Task: estimate the MACE-MPA-0 (machine-learned potential) result for BaZrPt (P4/nmm, No. 129).
Answer: elastic constant C44 14.78 GPa, Poisson's ratio (Hill average) 0.298, longitudinal speed of sound in a polycrystal 2.814 km/s, transverse speed of sound in a polycrystal 1.509 km/s and elastic Debye temperature 161.5 K

Task: estimate the SevenNet-l3i5+D3(BJ) (machine-learned potential) result for LuFClI (R3m).
Answer: elastic constant C44 3.96 GPa and Poisson's ratio (Hill average) 0.321

Task: estimate the DFT-PBEsol result for Na4Zn (I4/mmm).
Answer: elastic constant C44 7.33 GPa, Poisson's ratio (Hill average) 0.342, longitudinal speed of sound in a polycrystal 2.954 km/s, transverse speed of sound in a polycrystal 1.447 km/s and elastic Debye temperature 155.4 K

Task: estimate the SevenNet-0+D3(BJ) (machine-learned potential) result for GaB3As3Sb (P3m1, No. 156).
Answer: elastic constant C44 30.90 GPa, Poisson's ratio (Hill average) 0.339, Vickers hardness (empirical estimate) 5.839 GPa, longitudinal speed of sound in a polycrystal 5.316 km/s, transverse speed of sound in a polycrystal 2.624 km/s and elastic Debye temperature 343.9 K

Task: estimate the PET-OMat-S (machine-learned potential) result for Mg2NiAu4 (I4/mmm).
Answer: elastic constant C44 50.99 GPa, Poisson's ratio (Hill average) 0.336, longitudinal speed of sound in a polycrystal 3.560 km/s, transverse speed of sound in a polycrystal 1.770 km/s and elastic Debye temperature 226.4 K

Task: estimate the hybrid DFT (HSE06) result for Ta4V3 (P6/mmm, No. 191).
Answer: elastic constant C44 73.08 GPa, Poisson's ratio (Hill average) 0.371, longitudinal speed of sound in a polycrystal 4.758 km/s, transverse speed of sound in a polycrystal 2.152 km/s and elastic Debye temperature 286.1 K

Q: What does PET-OMat-S (machine-learned potential) give for CdHg4Zn3Te8 (R3m, No. 160)?
A: The elastic constant C44 is 14.22 GPa, the Poisson's ratio (Hill average) is 0.309, the longitudinal speed of sound in a polycrystal is 2.958 km/s, the transverse speed of sound in a polycrystal is 1.555 km/s and the elastic Debye temperature is 159.7 K.

Task: estimate the PET-OMAD-S (machine-learned potential) result for Ba2CdWO6 (I4/m, No. 87).
Answer: elastic constant C44 28.95 GPa, Poisson's ratio (Hill average) 0.353, longitudinal speed of sound in a polycrystal 4.862 km/s, transverse speed of sound in a polycrystal 2.318 km/s and elastic Debye temperature 318.7 K

Task: estimate the PET-OMAD-S (machine-learned potential) result for KGaTe2 (I4/mcm, No. 140).
Answer: elastic constant C44 13.10 GPa, Poisson's ratio (Hill average) 0.219, longitudinal speed of sound in a polycrystal 2.846 km/s, transverse speed of sound in a polycrystal 1.707 km/s and elastic Debye temperature 179.4 K

Q: What does PET-OMAD-S (machine-learned potential) give for Ca3Mg (P63/mmc)?
A: The elastic constant C44 is 6.39 GPa, the highest zone-centre vibration of the computed cell is 187.2 cm⁻¹, the energy of mixing from Mg and Ca in the P63/mmc structure is -22.29 meV/atom, the Poisson's ratio (Hill average) is 0.324, the longitudinal speed of sound in a polycrystal is 4.233 km/s and the transverse speed of sound in a polycrystal is 2.161 km/s.

Task: estimate the PET-OMat-S (machine-learned potential) result for Hf4W (I4/m).
Answer: elastic constant C44 34.99 GPa, Poisson's ratio (Hill average) 0.358, longitudinal speed of sound in a polycrystal 3.132 km/s, transverse speed of sound in a polycrystal 1.473 km/s and elastic Debye temperature 178.6 K

Task: estimate the DFT-PBEsol result for Ga2Al5P4Sb3 (R3m, No. 160).
Answer: elastic constant C44 31.53 GPa, Poisson's ratio (Hill average) 0.274, Vickers hardness (empirical estimate) 5.383 GPa, longitudinal speed of sound in a polycrystal 5.487 km/s, transverse speed of sound in a polycrystal 3.063 km/s and elastic Debye temperature 352.8 K

Task: estimate the PET-MAD-S 1.6 (machine-learned potential) result for Nb2TaIr (P42/mmc).
Answer: elastic constant C44 63.04 GPa, Poisson's ratio (Hill average) 0.312, longitudinal speed of sound in a polycrystal 4.545 km/s, transverse speed of sound in a polycrystal 2.374 km/s and elastic Debye temperature 307.6 K

Task: estimate the SevenNet-0 (machine-learned potential) result for PtAuAg2 (P-6m2, No. 187).
Answer: elastic constant C44 14.94 GPa, Poisson's ratio (Hill average) 0.429, longitudinal speed of sound in a polycrystal 3.301 km/s, transverse speed of sound in a polycrystal 1.166 km/s and elastic Debye temperature 152.7 K

Task: estimate the PET-OMAD-S (machine-learned potential) result for Zr3In (P6_3/mmc, No. 194).
Answer: elastic constant C44 40.66 GPa, Poisson's ratio (Hill average) 0.316, longitudinal speed of sound in a polycrystal 4.553 km/s, transverse speed of sound in a polycrystal 2.362 km/s and elastic Debye temperature 282.7 K

Q: What does PET-OMAD-S (machine-learned potential) give for Cu2IrMg (P4/mmm, No. 123)?
A: The elastic constant C44 is 103.5 GPa, the Poisson's ratio (Hill average) is 0.314, the longitudinal speed of sound in a polycrystal is 4.666 km/s, the transverse speed of sound in a polycrystal is 2.429 km/s and the elastic Debye temperature is 342.8 K.

Q: What does PET-MAD-S 1.6 (machine-learned potential) give for Al2SiS (I-42d, No. 122)?
A: The elastic constant C44 is 43.52 GPa, the Poisson's ratio (Hill average) is 0.294, the longitudinal speed of sound in a polycrystal is 7.297 km/s, the transverse speed of sound in a polycrystal is 3.944 km/s and the elastic Debye temperature is 470.7 K.

Q: What does DFT-PBEsol give for ordered GaP0.4Sb0.6 (R3m, No. 160)?
A: The elastic constant C44 is 32.10 GPa, the Poisson's ratio (Hill average) is 0.249, the Vickers hardness (empirical estimate) is 5.498 GPa, the longitudinal speed of sound in a polycrystal is 4.603 km/s, the transverse speed of sound in a polycrystal is 2.661 km/s and the elastic Debye temperature is 300.6 K.

Q: What does SevenNet-0 (machine-learned potential) give for Ti2TaSi2 (P4/mbm, No. 127)?
A: The elastic constant C44 is 85.33 GPa, the Poisson's ratio (Hill average) is 0.307, the longitudinal speed of sound in a polycrystal is 6.013 km/s, the transverse speed of sound in a polycrystal is 3.173 km/s and the elastic Debye temperature is 424.7 K.

Task: estimate the PET-OMAD-S+D3(BJ) (machine-learned potential) result for Cu2GaAlTe4 (I-4, No. 82).
Answer: elastic constant C44 30.85 GPa, Poisson's ratio (Hill average) 0.339, longitudinal speed of sound in a polycrystal 3.907 km/s, transverse speed of sound in a polycrystal 1.931 km/s and elastic Debye temperature 217.8 K

Task: estimate the PET-OMat-S (machine-learned potential) result for TiSiC2 (R3m, No. 160).
Answer: elastic constant C44 31.16 GPa and Poisson's ratio (Hill average) 0.327

Task: estimate the PET-OMat-S (machine-learned potential) result for Ti2RhPtPb2 (P-6m2, No. 187).
Answer: elastic constant C44 17.92 GPa, Poisson's ratio (Hill average) 0.393, longitudinal speed of sound in a polycrystal 3.602 km/s, transverse speed of sound in a polycrystal 1.511 km/s and elastic Debye temperature 192.2 K

Q: What does SG4 give for Sc3Ru2Cd (P4/mmm, No. 123)?
A: The elastic constant C44 is 51.55 GPa, the Poisson's ratio (Hill average) is 0.305, the longitudinal speed of sound in a polycrystal is 5.017 km/s, the transverse speed of sound in a polycrystal is 2.658 km/s and the elastic Debye temperature is 338.9 K.

Q: What does MACE-MPA-0 (machine-learned potential) give for ordered Mg0.5Zn0.5Se (P3m1, No. 156)?
A: The elastic constant C44 is 16.54 GPa, the Poisson's ratio (Hill average) is 0.324, the longitudinal speed of sound in a polycrystal is 4.347 km/s, the transverse speed of sound in a polycrystal is 2.220 km/s and the elastic Debye temperature is 251.5 K.

Experimentally, GeO2 (amorphous) has a Poisson's ratio of 0.192. Experimentally, GeO2 (rutile, P42/mnm) has a longitudinal speed of sound of 8.56 km/s (298 K) and a transverse speed of sound of 4.9 km/s (298 K). Experimentally, GeO2 (tetragonal, P42/mnm) has a Debye temperature of 870 K.
Task: estimate the DFT-PBEsol result for α-cristobalite germanium dioxide (P4_12_12, No. 92).
Answer: elastic constant C44 43.50 GPa, highest zone-centre vibration of the computed cell 907.9 cm⁻¹, Poisson's ratio (Hill average) 0.072, longitudinal speed of sound in a polycrystal 3.639 km/s, transverse speed of sound in a polycrystal 2.471 km/s and elastic Debye temperature 326.3 K

Q: What does PET-OMat-S (machine-learned potential) give for ZrTiAu (I4mm, No. 107)?
A: The elastic constant C44 is 67.01 GPa, the Poisson's ratio (Hill average) is 0.319, the longitudinal speed of sound in a polycrystal is 4.419 km/s, the transverse speed of sound in a polycrystal is 2.277 km/s and the elastic Debye temperature is 283.5 K.

Measurements on CdSnO3 (perovskite structure, Pnma) find a longitudinal speed of sound of 6.33 km/s (polycrystal) and a transverse speed of sound of 3.38 km/s (polycrystal).
Task: estimate the DFT-PBEsol result for ilmenite cadmium metastannate.
Answer: elastic constant C44 31.43 GPa, Poisson's ratio (Hill average) 0.358, longitudinal speed of sound in a polycrystal 5.375 km/s, transverse speed of sound in a polycrystal 2.530 km/s and elastic Debye temperature 359.9 K

Q: What does PET-MAD-S 1.6 (machine-learned potential) give for Zr2MoAu (P4/mmm, No. 123)?
A: The elastic constant C44 is 47.65 GPa, the Poisson's ratio (Hill average) is 0.329, the longitudinal speed of sound in a polycrystal is 4.209 km/s, the transverse speed of sound in a polycrystal is 2.124 km/s and the elastic Debye temperature is 264.2 K.

Q: What does MACE-MPA-0 (machine-learned potential) give for CrCo5 (P4/mmm)?
A: The elastic constant C44 is 142.0 GPa, the Poisson's ratio (Hill average) is 0.292, the longitudinal speed of sound in a polycrystal is 6.260 km/s, the transverse speed of sound in a polycrystal is 3.395 km/s and the elastic Debye temperature is 509.8 K.

Q: What does MACE-MPA-0 (machine-learned potential) give for Ru3Al2Sn (P-3m1, No. 164)?
A: The elastic constant C44 is 113.0 GPa, the Poisson's ratio (Hill average) is 0.266, the longitudinal speed of sound in a polycrystal is 6.092 km/s, the transverse speed of sound in a polycrystal is 3.440 km/s and the elastic Debye temperature is 465.2 K.

Task: estimate the PET-OMAD-S (machine-learned potential) result for BeScAlSe4 (I-4, No. 82).
Answer: elastic constant C44 22.86 GPa, Poisson's ratio (Hill average) 0.340, longitudinal speed of sound in a polycrystal 3.829 km/s, transverse speed of sound in a polycrystal 1.885 km/s and elastic Debye temperature 218.6 K

Q: What does MACE-MPA-0 (machine-learned potential) give for In2Al2PSb3 (R3m, No. 160)?
A: The elastic constant C44 is 18.57 GPa, the Poisson's ratio (Hill average) is 0.312, the Vickers hardness (empirical estimate) is 3.170 GPa, the longitudinal speed of sound in a polycrystal is 4.064 km/s, the transverse speed of sound in a polycrystal is 2.124 km/s and the elastic Debye temperature is 226.9 K.